Computed values

Formula, Symmetry, Case, Functional, Remark, Result
TiSi2, No. 70, "Sn diffusing by the vacancy mechanism, Si-substitutional, in a pair with V_Si, axes chosen so that c > b > a, rich limits at Δμi = 0 or zero vacancy formation energy, whichever is reached first, without other compounds", PBEsol on r2SCAN geometries, the same calculation in r2SCAN missed its lab check; diffusion in real samples may be far faster, activation energy of diffusion with equilibrium vacancies (Ti-rich) 2.46 eV; activation energy of diffusion with equilibrium vacancies (Si-rich) 3.47 eV
Ta2N, P-31m, "Mn migration by the vacancy mechanism, on Ta's site, paired with a vacancy of Ta, rich limits set by the pure elements or spontaneous vacancies, ignoring other compounds", optB86b-vdW on r2SCAN geometries, the same calculation in r2SCAN missed its lab check; diffusion in real samples may be far faster, activation energy of diffusion with equilibrium vacancies (Ta-rich) 5.40 eV; activation energy of diffusion with equilibrium vacancies (N-rich) 3.85 eV
TiAl3, I4/mmm, "Ta migration by the vacancy mechanism, on Al's site, paired with a vacancy of Al, rich limits set by the pure elements or spontaneous vacancies, ignoring other compounds", RPBE on r2SCAN geometries, "the same calculation in r2SCAN missed its lab check; a lower, disordered structure isn't counted; an upper bound; diffusion in real samples may be far faster", activation energy of diffusion with equilibrium vacancies (Ti-rich) 2.75 eV; activation energy of diffusion with equilibrium vacancies (Al-rich) 3.27 eV
NiAl, Pm-3m, "Ti migration by the vacancy mechanism, on Ni's site, paired with a vacancy of Ni, rich limits set by the pure elements or spontaneous vacancies, ignoring other compounds", optB86b-vdW on r2SCAN geometries, the same calculation in r2SCAN missed its lab check; an upper bound; diffusion in real samples may be far faster, activation energy of diffusion with equilibrium vacancies (Ni-rich) 3.45 eV; activation energy of diffusion with equilibrium vacancies (Al-rich) 2.38 eV
Ti5Si3, No. 193, "Ag diffusing by the vacancy mechanism, Ti-substitutional, in a pair with V_Ti, rich limits at Δμi = 0 or zero vacancy formation energy, whichever is reached first, without other compounds", DFT (r2SCAN), this method missed its lab check; diffusion in real samples may be far faster, activation energy of diffusion with equilibrium vacancies (Ti-rich) 5.43 eV; activation energy of diffusion with equilibrium vacancies (Si-rich) 4.13 eV
CuAl2, No. 140, "Si diffusing by the vacancy mechanism, Al-substitutional, in a pair with V_Al, rich limits at Δμi = 0 or zero vacancy formation energy, whichever is reached first, without other compounds", RPBE on r2SCAN geometries, the same calculation in r2SCAN missed its lab check; an upper bound; diffusion in real samples may be far faster, activation energy of diffusion with equilibrium vacancies (Cu-rich) 1.71 eV; activation energy of diffusion with equilibrium vacancies (Al-rich) 1.94 eV
NbN, No. 187, "W diffusing by the vacancy mechanism, Nb-substitutional, in a pair with V_Nb, rich limits at Δμi = 0 or zero vacancy formation energy, whichever is reached first, without other compounds", PBEsol on r2SCAN geometries, the same calculation in r2SCAN missed its lab check; diffusion in real samples may be far faster, activation energy of diffusion with equilibrium vacancies (Nb-rich) 6.86 eV; activation energy of diffusion with equilibrium vacancies (N-rich) 4.20 eV
ZrB2, No. 191, "Ru diffusing by the vacancy mechanism, Zr-substitutional, in a pair with V_Zr, rich limits at Δμi = 0 or zero vacancy formation energy, whichever is reached first, without other compounds", optB86b-vdW on r2SCAN geometries, the same calculation in r2SCAN missed its lab check; may not be converged with the cell's size; an upper bound; diffusion in real samples may be far faster, activation energy of diffusion with equilibrium vacancies (Zr-rich) 9.84 eV; activation energy of diffusion with equilibrium vacancies (B-rich) 6.68 eV
MoSi2, I4/mmm, "Ta migration by the vacancy mechanism, on Mo's site, paired with a vacancy of Mo, rich limits set by the pure elements or spontaneous vacancies, ignoring other compounds", PBEsol on r2SCAN geometries, the same calculation in r2SCAN missed its lab check; may not be converged with the cell's size; a structure wasn't relaxed in its final electronic state; an upper bound; diffusion in real samples may be far faster, activation energy of diffusion with equilibrium vacancies (Mo-rich) 10.05 eV; activation energy of diffusion with equilibrium vacancies (Si-rich) 8.25 eV
ZrN, No. 225, "Cu diffusing by the vacancy mechanism, Zr-substitutional, in a pair with V_Zr, rich limits at Δμi = 0 or zero vacancy formation energy, whichever is reached first, without other compounds", optB86b-vdW on r2SCAN geometries, the same calculation in r2SCAN missed its lab check; diffusion in real samples may be far faster, activation energy of diffusion with equilibrium vacancies (Zr-rich) 5.71 eV; activation energy of diffusion with equilibrium vacancies (N-rich) 2.89 eV
RuAl, No. 221, "Mg diffusing by the vacancy mechanism, Ru-substitutional, in a pair with V_Ru, rich limits at Δμi = 0 or zero vacancy formation energy, whichever is reached first, without other compounds", RPBE on r2SCAN geometries, the same calculation in r2SCAN missed its lab check; an upper bound; diffusion in real samples may be far faster, activation energy of diffusion with equilibrium vacancies (Ru-rich) 3.56 eV; activation energy of diffusion with equilibrium vacancies (Al-rich) 2.29 eV
TiN, No. 225, "Mn diffusing by the vacancy mechanism, N-substitutional, in a pair with V_N, rich limits at Δμi = 0 or zero vacancy formation energy, whichever is reached first, without other compounds", PBEsol on r2SCAN geometries, the same calculation in r2SCAN missed its lab check; diffusion in real samples may be far faster, activation energy of diffusion with equilibrium vacancies (Ti-rich) 2.22 eV; activation energy of diffusion with equilibrium vacancies (N-rich) 4.76 eV
NiSi, No. 62, "Si vacancy hopping, matrix self-diffusion, conventional cell b < a < c, Δμi ≤ 0 and vacancy E_f ≥ 0 as the only bounds on the rich limits, no limits from other compounds", RPBE on r2SCAN geometries, the same calculation in r2SCAN missed its lab check; diffusion in real samples may be far faster, activation energy of diffusion with equilibrium vacancies (Ni-rich) 1.82 eV; activation energy of diffusion with equilibrium vacancies (Si-rich) 2.74 eV
Ru, P63/mmc, "W migration by the vacancy mechanism, on Ru's site, paired with a vacancy of Ru", optB86b-vdW on r2SCAN geometries, the same calculation in r2SCAN missed its lab check on differences between solutes, activation energy of diffusion with equilibrium vacancies 5.20 eV; activation energy of diffusion at a fixed vacancy concentration 2.26 eV
Ti2N, P42/mnm, "Li migration by the vacancy mechanism, on Ti's site, paired with a vacancy of Ti, rich limits set by the pure elements or spontaneous vacancies, ignoring other compounds", DFT (r2SCAN), this method missed its lab check; diffusion in real samples may be far faster, activation energy of diffusion with equilibrium vacancies (Ti-rich) 5.95 eV; activation energy of diffusion with equilibrium vacancies (N-rich) 3.74 eV
Ti2CN, I41/amd, "Ru migration by the vacancy mechanism, an ordered alloy, on Ti's site, paired with a vacancy of Ti", DFT (r2SCAN), this method missed its lab check; diffusion in real samples may be far faster, activation energy of diffusion with equilibrium vacancies (against bulk Ti) 9.48 eV
WSi2, I4/mmm, "In migration by the vacancy mechanism, on Si's site, paired with a vacancy of Si, rich limits set by the pure elements or spontaneous vacancies, ignoring other compounds", DFT (r2SCAN), this method missed its lab check; may not be converged with the cell's size; diffusion in real samples may be far faster, activation energy of diffusion with equilibrium vacancies (W-rich) 2.26 eV; activation energy of diffusion with equilibrium vacancies (Si-rich) 2.73 eV
Ti, P63/mmc, "Mo migration by the vacancy mechanism, on Ti's site, paired with a vacancy of Ti", DFT (r2SCAN), this method missed its lab check on differences between solutes; a lower path may be missing, activation energy of diffusion with equilibrium vacancies 2.58 eV; activation energy of diffusion at a fixed vacancy concentration 0.24 eV
Re, No. 194, "Cu diffusing by the vacancy mechanism, substituting for Re, as a complex with a vacant Re site", DFT (r2SCAN), this method missed its lab check on differences between solutes, activation energy of diffusion with equilibrium vacancies 4.92 eV; activation energy of diffusion at a fixed vacancy concentration 1.67 eV
HfN, No. 225, "Ru diffusing by the vacancy mechanism, Hf-substitutional, in a pair with V_Hf, rich limits at Δμi = 0 or zero vacancy formation energy, whichever is reached first, without other compounds", DFT (r2SCAN), this method missed its lab check; a lower path may be missing; diffusion in real samples may be far faster, activation energy of diffusion with equilibrium vacancies (Hf-rich) 3.64 eV; activation energy of diffusion with equilibrium vacancies (N-rich) 2.76 eV
Mo2C, No. 60, "Al diffusing by the vacancy mechanism, replacing molybdenum, paired with a molybdenum vacancy, axes a < c < b, rich limits from the pure elements or spontaneous vacancy formation, competing compounds not considered", optB86b-vdW on r2SCAN geometries, the same calculation in r2SCAN missed its lab check; diffusion in real samples may be far faster, activation energy of diffusion with equilibrium vacancies (Mo-rich) 5.27 eV; activation energy of diffusion with equilibrium vacancies (C-rich) 4.99 eV
Mo2N, No. 141, "Si diffusing by the vacancy mechanism, Mo-substitutional, in a pair with V_Mo, rich limits at Δμi = 0 or zero vacancy formation energy, whichever is reached first, without other compounds", optB86b-vdW on r2SCAN geometries, "the same calculation in r2SCAN missed its lab check; the host's order may not be its lowest; the perfect host can distort, which makes this less sure; may not be converged with the cell's size; diffusion in real samples may be far faster", activation energy of diffusion with equilibrium vacancies (Mo-rich) 2.62 eV; activation energy of diffusion with equilibrium vacancies (N-rich) 2.37 eV
W2C, No. 162, "Ni diffusing by the vacancy mechanism, W-substitutional, in a pair with V_W, rich limits at Δμi = 0 or zero vacancy formation energy, whichever is reached first, without other compounds", DFT (r2SCAN), this method missed its lab check; diffusion in real samples may be far faster, activation energy of diffusion with equilibrium vacancies (W-rich) 3.95 eV; activation energy of diffusion with equilibrium vacancies (C-rich) 3.91 eV
TiB2, No. 191, "W diffusing by the vacancy mechanism, Ti-substitutional, in a pair with V_Ti, rich limits at Δμi = 0 or zero vacancy formation energy, whichever is reached first, without other compounds", optB86b-vdW on r2SCAN geometries, the same calculation in r2SCAN missed its lab check; may not be converged with the cell's size; diffusion in real samples may be far faster, activation energy of diffusion with equilibrium vacancies (Ti-rich) 12.31 eV; activation energy of diffusion with equilibrium vacancies (B-rich) 9.02 eV